Ru deposition on an Ru(10-11) substrate by thermal ALD with sequential exposures to Ru(MeNC(Me)NMe)2(CO)2 and N2H4, doses: 10 Pa for 2 s then 100 Pa for 10 s, with 5 s purges, Me-amd: N,N'-dimethylacetamidinate by a mean-field microkinetic model on RPBE//rev-vdW-DF2 (worse than guessing on published processes) (remark: this model missed its lab check; the precursor already loosens a ligand as it lands; the model has no sink for the precursor's carbon, so any that stays limits growth; no growth of Ru, with solid C favoured; that may be false, as this functional puts deposition too far uphill) -> net number of Ru atoms deposited per unit area per cycle at 100 °C 0.00 atoms/nm²
Ti2CN (I41/amd), iron diffusing by the vacancy mechanism, alloy with ordered site occupancy, diffusing atom at a Ti lattice site, forming a pair with a missing Ti atom by optB86b-vdW on r2SCAN geometries (remark: the same calculation in r2SCAN missed its lab check; diffusion in real samples may be far faster) -> diffusion activation energy at the equilibrium vacancy concentration, bulk Ti reference 9.24 eV